DFT results

Crystal; Space group; System; Functional; Remark; Result
ZnO; -; Li-Cu pair (Li_Zn–Cu_Zn), charge -1, spin 1/2, about Cs symmetry, nucleus: Zn with 4 O at 1.97 to 1.98 Å, 3.25 Å from the atom with the most spin, mean of 2 alike; PBEsol on HSE06 geometries; the isotropic part lacks core polarization; "a_iso(⁶⁷Zn) 0.87 MHz; axial hyperfine parameter b(⁶⁷Zn) (where A∥ = a + 2b) 0.82 MHz"
Pca2₁ HfO₂ with Y on 6.25% and Ta on 6.25% of the cation sites; -; epitaxially strained to the (001) plane of the polar phase at +2% biaxial strain, in its own lowest-energy orientation, single Hf₂₈Y₂Ta₂O₆₄ SQS; r2SCAN+rVV10; not checked against measurements; energy relative to the polar orthorhombic Pca2_1 film -12.4 meV per formula unit
the reaction Mo((CH3)3CN)2(N(CH3)2)2* → Mo((CH3)3CN)2(CH3NCH2)(N(CH3)2)* + H* on Mo(321) precovered with 7.8 O per nm²; -; 1.67 nm² cell; harmonic transition-state theory on optB88-vdW//rev-vdW-DF2; "the same calculation in rev-vdW-DF2 missed its lab check on clean surfaces' barriers; the layer rearranges into a higher form than its reference, and a lower one may exist; may be too fast, as any rise to the separated fragments isn't counted"; log10 of the reactive sticking coefficient at 300 °C, neglecting site blocking by the layer 0.0
short-circuited TiN(111)/Al₀.₆₇Sc₀.₃₃N(0001)/TiN(111) capacitor with a wurtzite film and Ti-terminated electrodes; -; 8 cation planes thick, ordered alloy with zigzag chains of the rarer cation, rock-salt TiN strained to fit the film, abrupt single-domain model, with Pt in place of the metal of the electrode's first plane at its top interface, polarized away from the top interface, at the interface that the polarization points toward; r2SCAN+rVV10; "not checked against measurements; the electrode is strained by up to 5.6%; an electrode reconstructed"; "distance between the film's outermost cation plane and the first electrode plane 2.60 Å; first-layer buckling of the electrode 0.22 Å; areal charge density σ of the nearer electrode half from Bader analysis 0.49 e/nm²; mean N Bader charge (outermost N sites of the film) -2.23 e; Δz_max of the film's N beyond its outermost cations -0.49 Å"
Pt; Fm3̄m, #225; S–vacancy complex, S coordinated by 8 Pt; r2SCAN; "run without spin, though r2SCAN would give the crystal moments; rough, from a coarse k-mesh"; relaxation volume 3.6 Å^3
CdTe; -; Li incorporated on the Cd sublattice (Li_Cd); DD-RSH-CAM; "a charge may not be stable; a further charge may be stable; this method missed its lab check"; "maximum stable charge state 1 e; lowest stable charge state q -1 e"
pristine surface of amorphous HfO₂; -; Cl atom (bonded to Hf of the surface) of reacted HfCl4 (split into Cl3Hf (on Hf and O) and Cl (on Hf)), 0.84 nm⁻² coverage; r2SCAN ΔSCF on r2SCAN+rVV10 geometries; "its lab check passed, but had no case like this; one small patch, and a learned potential made the glass; other products may be lower"; EB(Cl 2p3/2) (adsorbate-free surface E_vac = 0, calibrated to one experimental line) 203.12 eV
wet HF + HCl etching of the Si–O bond in Si(OH)₂–O of the cyclic strained-SiO₂ model Si(OH)₂O(SiH₂O), aqueous; -; 1 M pre-complexed etchant, +3 explicit H2O, associative route; r2SCAN-D4/SMD//B3LYP-D4; this method missed its lab check; "ΔG‡ at 25 °C (maximum rise in G from the reactants or any prior minimum) 23.6 kJ/mol; log10 of the pseudo-first-order Eyring rate constant per bond in s⁻¹ at 25 °C and 1 mol/L preassociated etchant 8.7"
W(110) + 1.2 S/nm² (adsorbed on the bare surface); -; 0.85 nm² surface cell; r2SCAN+rVV10; -; no. of broken back bonds (whole cell) 0
In-Ga-Zn oxide (amorphous, 2:1:1 metal atomic ratio); -; "Ga atom (neighbours O at 1.81, 1.83, 1.83 and 1.86 Å; nearest metal Zn at 2.75 Å), melt-quench model no. 8, without defects"; r2SCAN ΔSCF; "not checked against measurements; a learned potential made the glass"; core-electron binding energy shift ΔCEBE of Ga 2p from the Ga mean in the defect-free film -0.45 eV
cristobalite-like GeSe₂; I4̄2d, #122; I incorporated on the Se sublattice (I_Se); DD-RSH-CAM; "a charge may not be stable; this method missed its lab check"; lowest stable charge state q -3 e
crystalline SiO₂ in the α-cristobalite form, (101) face, with 4.9 F atoms/nm²; -; ligand transfer F* + TiBr4 → Br* + TiFBr3, which hands Br to a top Si atom (originally bonded to 3 O and 1 F), 1.63 nm² surface cell; HSE06-D3(BJ)//r2SCAN+rVV10; r2SCAN+rVV10 missed its lab check on barriers; "intrinsic activation energy (relative to the adsorbed reactant) 1.33 eV; ETS relative to the separated reactants 0.83 eV; reverse activation energy from the adsorbed products 1.05 eV; overall barrier including desorption (largest rise from any state to a later one) 1.33 eV"